DFT results

Formula; Space group; Case; observed; Theory; Remark; Energy of formation [eV/atom]
trigonal HgSiNP; No. 156; -; -; PET-OMat-S (machine-learned potential); -; 0.1
WMoCo6; P-6m2; -; -; AM05; doubtful: it includes the strain energy of another functional's geometry; -0.1
trigonal Ga4TeSe2S; No. 156; P3m1 order with 0% unlike pairs; -; PBE+D3(BJ); -; -0.5
orthorhombic CaPbRu2O6; No. 44; -; -; MACE-MPA-0 (machine-learned potential); -; -1.5
rock-salt InN; No. 225; -; InN (P63mc): formation enthalpy -4.8 kcal/mol (298 K); PBE; -; 0.3
orthorhombic FePd2Pt; No. 47; -; -; PET-OMat-S (machine-learned potential); -; -0.1
tetragonal KAlF4; No. 119; -; -; r2SCAN; doubtful: it includes the strain energy of another functional's geometry; -3.5
tetragonal CSi9; No. 82; -; -; SevenNet-0 (machine-learned potential); -; 0.1
hexagonal V6SiGe; No. 187; -; -; PET-OMAD-S (machine-learned potential); -; -0.3
trigonal SnGeS4; No. 156; -; -; PBE; doubtful: it includes the strain energy of another functional's geometry; -0.2
orthorhombic Sn3C2Ge; No. 44; -; -; PBEsol; -; 0.7
monoclinic Sn5Ge3; No. 8; Cm order with 38% unlike pairs; -; PBEsol; -; 0.1
Heusler FeNi2Si; No. 225; -; -; PBEsol; -; -0.3
hexagonal B2NAs; No. 187; -; -; LDA; -; 0.6
orthorhombic AlCoPtNi; No. 47; -; -; PBE; -; -0.5
W3ReS8; P-6m2; -; -; PBE+D3(BJ); -; -0.8
tetragonal AgSn2; No. 139; -; -; PBEsol; -; 0.0
orthorhombic Ga2PAs; No. 31; -; -; PBEsol; -; -0.4
tetragonal LaCo2As2; No. 139; -; -; PBEsol; -; -0.8
trigonal In4AlGaN3P3; No. 156; -; -; PBEsol+D3(BJ); doubtful: it includes the strain energy of another functional's geometry; -0.1
α-quartz GeO2; No. 154; -; formation enthalpy -132.6 kcal/mol (hexagonal); MS2; doubtful: it includes the strain energy of another functional's geometry; -1.8
rhombohedral ZrSi4N5; No. 166; -; -; MACE-MPA-0 (machine-learned potential); -; -0.4
trigonal NbWS2Se2; No. 156; -; -; r2SCAN; doubtful: it includes the strain energy of another functional's geometry; -0.9
rhombohedral Al6C3O2; No. 166; -; -; MACE-MPA-0 (machine-learned potential); -; -0.8